First-principles data

- monoclinic Hg3ZnAu8O16 in C2: Meep, on r2SCAN+rVV10 with the gap of HSE06 metalens zone efficiency at 633 nm 76 %
- rhombohedral TlBiTi2O6 in R3m: Meep, on r2SCAN with the gap of HSE06 metalens zone efficiency at 633 nm 68 %
- tetragonal Pb2TiSnO6 in P4mm: Meep, on r2SCAN with the gap of HSE06 metalens zone efficiency at 633 nm 52 %
- rhombohedral SrPbHg6Ti8O24 in R-3: Meep, on r2SCAN with the gap of HSE06 metalens zone efficiency at 633 nm 64 %
- tetragonal MgZn3Be4Te8 in P-4: Meep, on r2SCAN with the gap of HSE06 metalens zone efficiency at 633 nm 75 %
- orthorhombic La13Bi11O24Se12 in Amm2: Meep, on r2SCAN with the gap of HSE06 metalens zone efficiency at 633 nm 72 %
- tetragonal Bi4Au2O9 in P-421c: Meep, on r2SCAN with the gap of HSE06 metalens zone efficiency at 633 nm 59 %
- tetragonal HgAu2O4 in I41/a: Meep, on r2SCAN+rVV10 with the gap of HSE06 metalens zone efficiency at 633 nm 75 %
- orthorhombic LiSiB6 in Cmce: Meep, on r2SCAN+rVV10 with the gap of HSE06 metalens zone efficiency at 633 nm 79 %
- tetragonal CaHgTi2O6 in P42212: Meep, on r2SCAN with the gap of HSE06 metalens zone efficiency at 633 nm 55 %
- LaBiO2S in Cmcm: Meep, on r2SCAN with the gap of HSE06 metalens zone efficiency at 633 nm 67 %
- MgGe2B12 in C2/m: Meep, on r2SCAN+rVV10 with the gap of HSE06 metalens zone efficiency at 633 nm 80 %
- monoclinic YBi7Au8O24 in Pm: Meep, on r2SCAN with the gap of HSE06 metalens zone efficiency at 633 nm 67 %
- hexagonal Zn2W3O8 in P63mc, gap: G0W0, wavelength: 633, pitch: 285, height: 316: Meep, on r2SCAN with the gap of G0W0@r2SCAN metalens zone efficiency at 633 nm 60 %
- TiSn2GeO6 in R3m: Meep, on r2SCAN with the gap of HSE06 metalens zone efficiency at 633 nm 65 %